Relaxed structures from a DFT study of the gas-phase ligand exchange MoBr4 + Al(CH3)3 → Mo(CH3)Br3 + Al(CH3)2Br

They can include metastable forms and fragments. Learned potentials proposed many of the starting structures.

A free molecule (3 Br, 1 C, 3 H and 1 Mo atoms, triplet), relaxed in ωB97X-D3(BJ):
8
pbc="F F F"
Mo 0.426 0.798 -0.227
Br 2.464 0.139 -1.244
Br -1.061 1.898 -1.711
Br 0.719 1.946 1.827
C -0.512 -0.961 0.272
H -0.687 -1.553 -0.643
H -1.477 -0.736 0.759
H 0.129 -1.531 0.966

A free molecule (3 Br, 1 C, 3 H and 1 Mo atoms, singlet), relaxed in ωB97X-D3(BJ):
8
pbc="F F F"
Mo 0.337 0.379 -0.778
Br 0.455 -1.391 -2.347
Br -1.226 2.067 -1.341
Br 2.478 1.22 -0.215
C -0.41 -0.457 0.94
H 0.264 -1.262 1.28
H -1.412 -0.874 0.738
H -0.484 0.318 1.723

The products' complex (1 Al, 4 Br, 3 C, 9 H and 1 Mo atoms, triplet), relaxed in ωB97X-D3(BJ):
18
pbc="F F F"
Mo 1.545 -1.523 -0.622
Br 1.947 -3.736 0.14
Br 1.883 0.682 0.507
Br -0.701 -1.614 0.794
Br 3.61 -1.243 -1.857
Al -0.544 0.767 1.069
C -0.665 1.254 2.941
H -0.019 0.618 3.568
H -0.367 2.303 3.107
H -1.699 1.146 3.313
C -1.376 1.644 -0.451
H -2.476 1.604 -0.375
H -1.097 1.172 -1.407
H -1.091 2.708 -0.51
C 0.385 -1.483 -2.321
H 0.822 -2.159 -3.073
H -0.678 -1.695 -2.146
H 0.522 -0.444 -2.677

An intermediate (1 Al, 4 Br, 3 C, 9 H and 1 Mo atoms, triplet), relaxed in ωB97X-V:
18
pbc="F F F"
Mo -1.223 -1.47 0.304
Br -1.722 -1.804 2.654
Br -1.37 -3.706 -0.585
Br 1.432 -1.867 1.053
Br -3.394 -0.75 -0.545
Al 0.839 0.258 0.213
C -0.763 0.917 1.207
H -0.778 1.889 0.671
H -0.424 1.076 2.245
H -1.832 0.658 1.281
C -0.165 -0.51 -1.478
H -0.768 -1.264 -2.013
H 0.862 -0.714 -1.845
H -0.512 0.47 -1.852
C 2.235 1.508 -0.259
H 1.845 2.348 -0.86
H 3.039 1.023 -0.838
H 2.698 1.94 0.645

An intermediate (1 Al, 4 Br, 3 C, 9 H and 1 Mo atoms, triplet), relaxed in ωB97X-D3(BJ):
18
pbc="F F F"
Mo 0.837 -2.012 -0.712
Br -0.483 -3.838 0.032
Br -0.176 -0.464 -2.328
Br 2.892 -1.524 0.376
Br 1.849 -3.242 -2.539
Al -0.289 0.718 -0.136
C -0.208 -0.888 1.151
H -1.268 -1.144 1.291
H 0.381 -1.666 1.652
H 0.025 -0.025 1.816
C -2.124 1.359 -0.02
H -2.318 2.164 -0.748
H -2.342 1.771 0.981
H -2.857 0.557 -0.21
C 1.281 1.869 -0.152
H 2.191 1.365 -0.512
H 1.107 2.744 -0.801
H 1.503 2.256 0.858
